First-principles data

Compound, Space group, Case, Functional, Remark, Result
tetragonal AlLaSrO₄, I4mm, -, GGA-PBEsol, -, lattice constant a 3.756 Å; lattice constant c 12.42 Å
hexagonal WZrCS, P6̄m2, "substitutional bromine impurity at the sulfur site (next to 6 Zr), 1 in 8", GGA-PBE, doubtful: it includes the strain energy of another functional's geometry, substitution energy 2.2 eV
monoclinic GeSiN₂O, Cc, "neutral germanium antisite on the silicon site, 30-atom cell", DFT-LDA, -, mean outward shift of the defect site's first shell of neighbours 0.094 Å; largest shift of a host atom 0.181 Å
monoclinic PtCo (001) surface, P2/m, 19.4 Å film, SevenNet-l3i5 (machine-learned potential), -, surface energy 1.9 J/m²
monoclinic SiGe, C2/m, "neutral silicon-site vacancy, under -1% of biaxial strain in the (11-20) plane ({110} on the underlying cubic axes), 36-atom cell", GGA-PBEsol, -, mean outward shift of the defect site's first shell of neighbours -0.426 Å; largest shift of a host atom 0.934 Å
tetragonal Ag₃Ni (110) surface, P4/mmm, 4.0 Å film, GGA-PBEsol, -, work function 4.8 eV
HfMoC, P31m, -, GGA-PBEsol, -, lattice constant a 5.379 Å; lattice constant c 4.930 Å
monoclinic AlGa₂InO₆, Cm, -, MACE-MPA-0 (machine-learned potential), -, volume 11 Å³ per atom